First-principles data

Formula & System & Method & Remark & Adsorption energy of the unreacted molecule (negative = exothermic) [eV] & Overall reaction energy, separated reactants to separated products [eV] & ΔE_rxn (separated reactants → adsorbed products, before desorption) [eV] & Energy to desorb the gaseous product [eV] \\
\hline
Si(111), with one H on each top Si atom & etch step (*Si)Si(OH)3 + HF(g) → *SiH + SiF(OH)3(g) (HF breaking the last Si-Si back bond; once the site has reacted with 2 H2O), 1.15 nm² cell & rev-vdW-DF2//r2SCAN+rVV10 & not checked against measurements & -0.51 & -1.68 & -2.05 & 0.37 \\